Computed values

* Pd₃In₅Al in P3m1, #156: PBEsol density 8.231 g/cm³, mean distance to the nearest neighbour 2.688 Å, mean distance from the Pd site to its 8 nearest neighbours 2.720 Å
* CaAl₂HfO₆ in R32, #155: PBEsol density 6.258 g/cm³, mean distance to the nearest neighbour 1.931 Å, lattice constant a 5.205 Å, lattice constant c 12.50 Å, mean distance from the Ca site to its 3 nearest neighbours 2.223 Å
* Nb₂NPO in P2/m, #10: PBEsol density 4.733 g/cm³, mean distance to the nearest neighbour 2.162 Å, lattice constant a 5.368 Å, lattice constant b 2.821 Å, lattice constant c 6.282 Å, β of the conventional cell 114.5 °
* Sr₂RuO₂S₂ in I4/mmm, #139: PBEsol density 5.213 g/cm³, mean distance to the nearest neighbour 2.337 Å, lattice constant a 4.025 Å, lattice constant c 14.64 Å, mean distance from the Ru site to its 4 nearest neighbours 2.013 Å
* InBPAs in R3m: r²SCAN density 5.160 g/cm³, mean distance to the nearest neighbour 2.143 Å, lattice constant a 3.123 Å, lattice constant c 26.47 Å, mean distance from the In site to its 4 nearest neighbours 3.007 Å
* SnGe₅N₈ in R-3m, #166: LDA density 6.853 g/cm³, mean distance to the nearest neighbour 1.930 Å, lattice constant a 5.864 Å, lattice constant c 14.50 Å, mean distance from the Sn site to its 6 nearest neighbours 2.096 Å
* NbW4 in C2/m: PBEsol density 17.20 g/cm³, mean distance to the nearest neighbour 2.725 Å, lattice constant a 13.09 Å, lattice constant b 4.487 Å, lattice constant c 2.751 Å, β of the conventional cell 97.96 °
* PbMoCSn in P3m1, #156: PBE density 8.434 g/cm³, mean distance to the nearest neighbour 2.266 Å, lattice constant a 3.346 Å, lattice constant c 8.811 Å, mean distance from the Mo site to its first shell of neighbours 1.868 Å
* ZrSi₂N₄ in Cc, #9: PBE density 4.393 g/cm³, mean distance to the nearest neighbour 1.772 Å, lattice constant a 6.266 Å, lattice constant b 9.735 Å, lattice constant c 5.745 Å, β of the conventional cell 118.6 °
* InAl₆PAs₆ in Imm2, #44: PBE density 3.757 g/cm³, mean distance to the nearest neighbour 2.479 Å, lattice constant a 4.074 Å, lattice constant b 4.074 Å, lattice constant c 40.33 Å, mean distance from the In site to its 4 nearest neighbours 2.630 Å
* V₂Ti₂CN₃ in Pmm2, #25: PBE density 5.619 g/cm³, mean distance to the nearest neighbour 2.074 Å, lattice constant a 2.978 Å, lattice constant b 4.190 Å, lattice constant c 5.960 Å, mean distance from the V site to its 6 nearest neighbours 2.100 Å
* SrTiI₂ in P-3m1, #164: PBEsol density 5.870 g/cm³, mean distance to the nearest neighbour 2.975 Å, lattice constant a 3.812 Å, lattice constant c 8.750 Å, mean distance from the Ti site to its 6 nearest neighbours 2.834 Å
* ScYN₂ in P4/mmm, #123: PBEsol density 5.238 g/cm³, mean distance to the nearest neighbour 2.337 Å, lattice constant a 3.314 Å, lattice constant c 4.673 Å, mean distance from the Y site to its 6 nearest neighbours 2.341 Å
* Al4C2TeSe in R3m: PBEsol density 3.977 g/cm³, mean distance to the nearest neighbour 2.107 Å, lattice constant a 3.544 Å, lattice constant c 77.97 Å, mean distance from the Al site to its first shell of neighbours 2.031 Å
* PtPdSi in P3m1: PBE density 11.73 g/cm³, mean distance to the nearest neighbour 2.447 Å, lattice constant a 3.977 Å, lattice constant c 6.816 Å, mean distance from the Pd site to its first shell of neighbours 2.836 Å
* YZr₂Ni₃Al₃ in Cm, #8: PBE density 5.817 g/cm³, mean distance to the nearest neighbour 2.585 Å, lattice constant a 13.94 Å, lattice constant b 7.144 Å, lattice constant c 6.994 Å, β of the conventional cell 120.0 °